Calculated properties

When NiZnSn2 (space group P-3m1) is calculated with LDA, the density of states within about 0.2 eV of the Fermi level is 0.389 states/eV per atom. We ran GGA-PBEsol on a film, in (001) orientation, of HfTa2Si6 (approximately 13 Å in thickness, {0001}-oriented in the parent hexagonal frame, vanadium in place of the outermost silicon) (remark: doubtful) and found that its density of states within about 0.2 eV of the Fermi level is 0.888 states/eV per atom. When a (110) film of YPbPS (about 12 Å thick (on the ordered crystal's own axes)) is calculated with GGA-PBEsol (remark: doubtful), the density of states within about 0.2 eV of the Fermi level is 0.077 states/eV per atom. We ran rev-vdW-DF2 on CuSnO2 (space group P4mm) (remark: doubtful) and found that its density of states within about 0.2 eV of the Fermi level is 0.361 states/eV per atom. We ran GGA-PBE on a film, in (100) orientation, of ordered W0.5Mo0.5Si2 (film thickness ca. 9 Å, Miller indices {110} in the underlying tetragonal lattice, Ta substitution at the outermost Mo positions) and found that its density of states within about 0.2 eV of the Fermi level is 0.528 states/eV per atom. When a film, in (001) orientation, of AlCu (~13 Å thick, indexed on the ordered crystal's axes, outermost Cu replaced by Au) is calculated with PBE+D3(BJ), the density of states within about 0.2 eV of the Fermi level is 0.296 states/eV per atom. When the (010) surface of HfTiN2 (space group Pmmn) (8.8 Å film) is calculated with GGA-PBE, the density of states within about 0.2 eV of the Fermi level is 0.439 states/eV per atom. When Nb2VCN2 (space group I4/mmm) is calculated with r²SCAN, the density of states within about 0.2 eV of the Fermi level is 0.499 states/eV per atom. When the (100) surface of HfTiGeSi3 (space group C2) (6.5 Å film) is calculated with r²SCAN, the density of states within about 0.2 eV of the Fermi level is 0.516 states/eV per atom. We ran r²SCAN on the (100) surface of FeB-type hafnium monosilicide (thickness t = 13.7 Å) and found that its density of states within about 0.2 eV of the Fermi level is 0.437 states/eV per atom. We ran GGA-PBE on a film, in (110) orientation, of metallic rhodium (thickness of about 13 Å, with substitution of the outermost Rh by Ag) and found that its density of states within about 0.2 eV of the Fermi level is 1.139 states/eV per atom. When the (001) surface of HfMoSi (space group Pnma) (thickness t = 12.2 Å) is calculated with GGA-PBEsol, the density of states within about 0.2 eV of the Fermi level is 0.527 states/eV per atom.